Compound, Space group, Theory, Remark, Computed band gap [eV], measured
AgAlP2O7, P2_1/c, HSE, -, 5.32, -
BaPd5Sb3, Cmcm, r²SCAN, -, 0.00, -
Pd2CrO6, P-1, HSE, -, 1.53, -
La2HfN2Te2, I4/mmm, HSE, -, 1.24, -
Bi2CdO6, P321, HSE, -, 0.91, -
LaCe3Ac4N8, R-3m, HSE, -, 0.00, -
CoGeF6, R-3, HSE, -, 5.20, -
stannite-type Cu2CdSnS4, -, HSE, -, 1.07, band gap = 1.4 eV (tetragonal)
ordered Cs3AuBr0.5Cl1.5, C2/m, HSE, -, 3.74, -
Fr2K4Fe2O5, C2/m, HSE, -, 2.62, -
TlPbCrCl6, P312, HSE, -, 3.06, -
Ag2CdSiTeS3, Cm, GW (G0W0 from r²SCAN), -, 1.67, -
A-site-ordered perovskite SmCu3Mn4O12, -, HSE, 4f levels left out, 0.00, -
YNi4As, Cmmm, HSE, -, 0.00, -
Mn2OF3, Pnma, HSE, -, 2.66, -
Cu2HfTe3, C2/m, HSE, -, 0.55, -
ReO3-type FeF3, Pm-3m, r²SCAN+U, -, 4.29, -
LaAg2Zn10, Fmmm, r²SCAN, -, 0.00, -
CuGa3As2Se2, P-4m2, HSE, -, 0.97, -
YAu4In, P4/mmm, HSE, -, 0.00, -
Ga2ZrI6, R-3, HSE, -, 1.67, -
K2PbCoCl6, P-1, HSE, -, 3.70, -
Li2AgPS4, Pmn2_1, HSE, -, 3.66, -
Sr3AlSb3, Pnma, HSE, -, 0.75, Sr3AlSb3 (Cmce): band gap = 0.7 eV
RbKHgZnAs2, P3m1, HSE, -, 0.00, -
BaZnOSe, P63mc, HSE, -, 3.07, -
ScHfCuZn, P4mm, r²SCAN, -, 0.00, -
Y2Mn2Co15, R-3m, r²SCAN, -, 0.00, -
PuB2O6, C2, HSE, -, 3.35, -
Tl2MnUCl8, P2/m, HSE, -, 2.62, -
C17H13BF2N2O, P-1, HSE, -, 2.48, -
SrSn4Se6, P1, HSE, -, 1.38, -